At the r2SCAN level, the (110) surface of ZnBe3O4 in I-42m (ending in ZnBeO2 over O, from the bulk band edges) shows an ionization potential of 6.22 eV.
According to HSE06, a fluorine–fluorine defect pair (F_{i}–F_{i}) in monoclinic zirconia in No. 14 (remark: shallow levels aren't counted) has a lowest stable charge of -2 e.
At the r2SCAN level, a (111) slab of C6Mn23 in No. 225 (terminated by 3 Mn over 3 Mn and 2 C) shows a surface energy of 1.77 J/m².
According to r2SCAN, a (111) slab of N6Sc5Y in No. 12 (terminated by YScN2 over Sc2N2, from the bulk band edges) has an electron affinity of 2.79 eV.
According to r2SCAN with HSE06 band edges, Ba on Rb's site in RbGaCr2O8 in C2/m (remark: further charges may be stable) has an emission width at 300 K (hole capture at charge 0) of 0.65 eV.
At the r2SCAN with HSE06 band edges level, yttrium-site manganese in Gd2S3-type Y₂O₃ in Pnma (crystallographic site 4c, frac. coords. [0.26, 0.25, 0.95]) (remark: further charges may be stable) shows a transition level above valence band (0/-1) of 2.28 eV and a transition level below conduction band (0/-1) of 1.99 eV.
According to r2SCAN, a (110) slab of Cu2ZnSiS4 (copper zinc silicon sulfide) in No. 31 (terminated by ZnS over CuS) has an outer atoms move out from slab middle (S) of 0.11 Å and an outer atoms move out from slab middle (Zn) of -0.61 Å.
According to r2SCAN, a (110) slab of orthorhombic Ge3Ru2 (terminated by Ge over Ge and 2 Ru, from the bulk band edges) has an ionization potential of 4.49 eV.
At the DD-RSH-CAM level, interstitial hydrogen (H_{i}) in ordered Hg0.5Cd0.5O in No. 166 shows a transition level above valence band (+1/0) of 2.79 eV and a transition level below conduction band (+1/0) of 0.07 eV.
At the HSE06 level, interstitial nitrogen (N_{i}) in monoclinic hafnium oxide in No. 14 (remark: N_i can rearrange into a lower defect; shallow levels aren't counted) shows a highest stable charge of 3 e.
At the r2SCAN level, the (20-1) surface of La3Nb8O24 in C2/m (ending in half a plane of O over O) shows a work function of 4.91 eV.
At the r2SCAN level, the (010) surface of β-Sn2P2O7 in P-1 (ending in half a plane of O over Sn) shows a surface energy of 0.30 J/m².
According to HSE06, the (001) surface of Ca6MoO8 in I4/mmm (ending in O over Ca4O2, from the bulk band edges) has an electron affinity of 1.15 eV.
At the r2SCAN level, a (101) slab of BiGaO6Sr2 in No. 87 (terminated by half a layer of Ga over O) shows an outer atoms move out from slab middle (Ga) of -0.68 Å.
At the r2SCAN with HSE06 band edges level, an oxygen vacancy defect (VO) in Na4PbO4 (sodium orthoplumbate) in No. 2 (2i position, fractional coordinates 0.01, 0.69, 0.62) (remark: further charges may be stable) shows a unpaired electrons (charge +2) of 0.00, a unpaired electrons (charge +1) of 1 and a unpaired electrons (charge 0) of 0.00.
According to HSE06, a (010) slab of BiO3Sr in No. 14 (terminated by O over O and SrO, from the bulk band edges) has an ionization potential of 5.16 eV.